DFT results

[transition-state theory on optB88-vdW//r²SCAN+rVV10] methylated amorphous SiO2 (a model of SiOCH), with 2.8 Si-CH3 and 1.4 OH per nm², reaction O-[C3H9Si]* + SiH2I2 → O-SiH2I* + [C3H9Si]I at a full inhibitor layer of (dimethylamino)trimethylsilane (bound by SiMe3(NMe2) + H* → SiC3H9* + C2H7N; 0.7 per nm²), 1.45 nm² cell, gas at 10 Pa (remark: not checked against measurements; one patch of a glass that a learned potential made; the slab may have a lower form; with estimated vibrations): log10 of the surface reaction rate constant relative to the adsorbed state, k in s⁻¹, T = 400 °C = -5.1
[transition-state theory on rev-vdW-DF2//r²SCAN+rVV10] clean TiN(100), reaction [C2H6N]* + MoCp2H2 → H* + [C2H6N]MoH(C5H5)2 (MoCp2H2 = bis(cyclopentadienyl)dihydridomolybdenum) at a full inhibitor layer of bis(dimethylamino)dimethylsilane (bound by SiMe2(NMe2)2 → SiC4H12N* + C2H6N*; 1.1 per nm²), supercell area 1.78 nm², p_gas = 10 Pa (remark: not checked against measurements; from a constrained structure, not a true saddle; its electronic state is in doubt; the true top may be higher; with estimated vibrations): log10 of the surface reaction rate constant relative to the adsorbed state, k in s⁻¹, T = 250 °C = -15.0
[transition-state theory on rev-vdW-DF2//r²SCAN+rVV10] amorphous Al2O3 with 7.2 OH/nm², reaction O-H* + Si(nBu)(OH)3 → O-Si(nBu)(OH)2* + H2O (Si(nBu)(OH)3 = butyltrihydroxysilane), supercell area 1.11 nm², p_gas = 10 Pa (remark: this method missed its lab check on sticking probabilities; a lower path may exist; one patch of a glass that a learned potential made; the saddle covers only part of the step; the slab has a lower form; with estimated vibrations): log10 of the surface reaction rate constant relative to the adsorbed state, k in s⁻¹, T = 250 °C = 1.4
[transition-state theory on ωB97M-V//r²SCAN+rVV10] amorphous HfO2 with 6.7 OH/nm², reaction O-H* + Hf(NMe2)4 → O-Hf(NMe2)3* + HNMe2 (Hf(NMe2)4 = tetrakis(dimethylamido)hafnium) at a full inhibitor layer of butylphosphonic acid (bound by BuPO3H2 + OH* → PC4H10O3* + H2O; 3.3 per nm²), supercell area 1.19 nm², p_gas = 10 Pa (remark: not checked against measurements; from a constrained structure, not a true saddle; one patch of a glass that a learned potential made; with estimated vibrations): log10 of the surface reaction rate constant relative to the adsorbed state, k in s⁻¹, T = 250 °C = -8.8
[transition-state theory on optB88-vdW//r²SCAN+rVV10] amorphous WO3 with 4.1 OH/nm² (model of the native oxide on W), reaction MoO2Br2 → MoO2Br* + Br*, supercell area 1.46 nm², p_gas = 10 Pa (remark: r2SCAN+rVV10 missed its lab check on sticking probabilities; a lower path may exist; a structure isn't fully relaxed; one patch of a glass that a learned potential made; the saddle may be that of another motion; with estimated vibrations): log10 of the surface reaction rate constant relative to the adsorbed state, k in s⁻¹, T = 250 °C = 9.4
[transition-state theory on optB88-vdW//r²SCAN+rVV10] clean Ru(0001) surface, reaction Ru(tmm)(CO)3 → C7H5O3Ru* + H* (by C-H scission; Ru(tmm)(CO)3 = tricarbonyl(trimethylenemethane)ruthenium) at a full inhibitor layer of acetylacetone (enol) (bound by Hacac → C5H7O2* + ½ H2; 2.5 per nm²), supercell area 1.57 nm², p_gas = 10 Pa (remark: not checked against measurements; with estimated vibrations): log10 of the surface reaction rate constant relative to the adsorbed state, k in s⁻¹, T = 250 °C = -5.5
[transition-state theory on ωB97M-V//r²SCAN+rVV10] amorphous Si3N4 surface with 4.3 NH2 nm⁻² and 4.3 NH nm⁻², reaction [C4H7O2]* + Hf(NMe2)4 → NMe2* + [C4H7O2]Hf(NMe2)3 (Hf(NMe2)4 = tetrakis(dimethylamido)hafnium) at a full inhibitor layer of butanoic acid (bound by nPrCOOH + NH2* → C4H7O2* + NH3; 4.3 per nm²), less one molecule per cell,, supercell area 1.16 nm², p_gas = 10 Pa (remark: not checked against measurements; a higher saddle may lie on the way; its edge-sharing tetrahedra may be unusually reactive; one patch of a glass that a learned potential made; the slab has a lower form; with estimated vibrations): log10 of the surface reaction rate constant relative to the adsorbed state, k in s⁻¹, T = 250 °C = -18.1
[transition-state theory on ωB97M-V//r²SCAN+rVV10] amorphous TiO2 with 4.1 OH/nm², reaction [C5H5N]H* + HfCl4 → [C5H5N]HfCl3* + HCl at a full inhibitor layer of pyridine (bound by pyridine + H* → C5H6N*; 1.4 per nm²), supercell area 1.46 nm², p_gas = 10 Pa (remark: not checked against measurements; a lower path may exist; an unconfirmed saddle; one patch of a glass that a learned potential made; the reference layer relaxed to a lower form; with estimated vibrations): log10 of the surface reaction rate constant relative to the adsorbed state, k in s⁻¹, T = 250 °C = -3.5
[transition-state theory on optB88-vdW//r²SCAN+rVV10] bare Cu(111), reaction [C2H2N3]* + HfCp(NMe2)3 → NMe2* + [C2H2N3]Hf(C5H5)(NMe2)2* (HfCp(NMe2)3 = (cyclopentadienyl)tris(dimethylamido)hafnium) at a full inhibitor layer of 1,2,4-triazole (bound by triazole → C2H2N3* + ½ H2; 5.4 per nm²), 1.48 nm² cell, gas at 10 Pa (remark: not checked against measurements; a structure isn't fully relaxed; from a constrained structure, not a true saddle; with estimated vibrations): log10 of the surface reaction rate constant relative to the adsorbed state, k in s⁻¹, T = 250 °C = -16.7
[transition-state theory on rev-vdW-DF2//r²SCAN+rVV10] clean W(110) surface, reaction Hf(OtBu)4 → Hf(OtBu)3* + OtBu* (Hf(OtBu)4 = tetrakis(tert-butoxo)hafnium) at a full inhibitor layer of butanal (bound by butanal → C4H7O* + ½ H2; 4.0 per nm²), less one molecule per cell,, supercell area 1.48 nm², p_gas = 10 Pa (remark: not checked against measurements; from a constrained structure, not a true saddle; with estimated vibrations): log10 of the surface reaction rate constant relative to the adsorbed state, k in s⁻¹, T = 250 °C = -20.0
[transition-state theory on rev-vdW-DF2//r²SCAN+rVV10] Cu2O(100) with 5.6 bridging OH per nm² (a model of copper's native oxide), carrying the product of Mo(CO)6 → Mo(CO)5* + CO, reaction Mo(CO)5* + H2 → Mo(CO)4(H2)* + CO, supercell area 1.43 nm², p_gas = 10 Pa (remark: not checked against measurements; a lower path may exist; the ligand could probably leave far faster unaided): log10 of the surface reaction rate constant relative to the adsorbed state, k in s⁻¹, T = 250 °C = 1.2
[transition-state theory on rev-vdW-DF2//r²SCAN+rVV10] bare Mo(110), reaction [O]* + Mo(CO)6 → [O]Mo(CO)5* + CO at a full inhibitor layer of butanoic acid (bound by nPrCOOH → C4H7O* + O* + ½ H2; 3.9 per nm²), less one molecule per cell,, 1.54 nm² cell, gas at 10 Pa (remark: not checked against measurements; from a constrained structure, not a true saddle; with estimated vibrations): log10 of the surface reaction rate constant relative to the adsorbed state, k in s⁻¹, T = 250 °C = 3.9
[transition-state theory on optB88-vdW//r²SCAN+rVV10] bare Pt(111), reaction MoOF4 → MoOF3* + F*, 1.07 nm² cell, gas at 10 Pa (remark: r2SCAN+rVV10 missed its lab check on sticking probabilities; its electronic state is in doubt): log10 of the surface reaction rate constant relative to the adsorbed state, k in s⁻¹, T = 250 °C = 3.2
[transition-state theory on rev-vdW-DF2//r²SCAN+rVV10] Si(100)-(2×1), with one H on each dimer atom, reaction Si-H* + SiCl4 → Si-SiCl3* + HCl, 1.18 nm² cell, gas at 10 Pa (remark: this method missed its lab check on sticking probabilities; an upper limit; other bonds change too; with estimated vibrations): log10 of the surface reaction rate constant relative to the adsorbed state, k in s⁻¹, T = 250 °C = -5.1
[transition-state theory on rev-vdW-DF2//r²SCAN+rVV10] bare C54-TiSi2(001), reaction EtOH → C2H5O* + H* (by C-H scission, with further changes of bonds; EtOH = ethanol), 1.57 nm² cell, gas at 10 Pa (remark: this method missed its lab check on sticking probabilities; the slab has a lower form; with estimated vibrations): log10 of the surface reaction rate constant relative to the adsorbed state, k in s⁻¹, T = 250 °C = 2.2
[transition-state theory on rev-vdW-DF2//r²SCAN+rVV10] hydroxylated m-ZrO2(-111), bridging OH coverage 4.5 nm⁻², reaction Hf(NMe2)4 → Hf(NMe2)3* + NMe2* (Hf(NMe2)4 = tetrakis(dimethylamido)hafnium), supercell area 1.33 nm², p_gas = 10 Pa (remark: this method missed its lab check on sticking probabilities; includes a rearrangement of the surface; with estimated vibrations): log10 of the surface reaction rate constant relative to the adsorbed state, k in s⁻¹, T = 250 °C = 2.0